Calculated properties

Within PW91, a neutral nitrogen vacancy defect (site 3 of 4) in In6ZnGeN8 [P3m1] (32-atom cell, from the pure elements) (remark: doubtful: it includes the strain energy of another functional's geometry) is found to have a formation energy of 1.06 eV.

A neutral nitrogen vacancy defect (next to 1 Nb, 3 Ta and 1 V) in VNb2Ta3N6 [P3] (36-atom cell, from the pure elements) was studied in PBEsol (remark: doubtful: it includes the strain energy of another functional's geometry), where its formation energy equals 4.05 eV.

Within PBEsol, neutral antisite arsenic on the boron sublattice (next to 6 B) in icosahedral boron arsenide (B6As) (56-atom cell, As-rich) is found to have a formation energy of 4.25 eV.

A neutral oxygen vacancy defect (site 2 of 3) in ordered Ge0.25Si0.75O2 [Cmmm] (24-atom cell, from the pure elements) was studied in LDA (remark: doubtful: it includes the strain energy of another functional's geometry), where its formation energy equals 5.93 eV.

A neutral oxygen vacancy defect (5-fold site) in AlYO3 [Imma] (40-atom cell, from the pure elements) was studied in SevenNet-0+D3(BJ) (machine-learned potential), where its formation energy equals 8.37 eV.

Within r²SCAN+rVV10, a neutral oxygen vacancy defect (site 3 of 3) in TiSi2O6 [C2] (36-atom cell, from the pure elements) is found to have a formation energy of 5.85 eV.

Within LDA, neutral lithium at an interstitial site in 1T-TiSe2 [P-3m1] (27-atom cell, Ti-rich) (remark: doubtful: it includes the strain energy of another functional's geometry) is found to have a formation energy of -1.81 eV.

Within r2SCAN, neutral antisite hafnium on the antimony sublattice (4-fold site) in ordered Hf0.5Ti0.5CoSb [R3m] (24-atom cell, from the pure elements) (remark: doubtful: it includes the strain energy of another functional's geometry) is found to have a formation energy of 3.19 eV.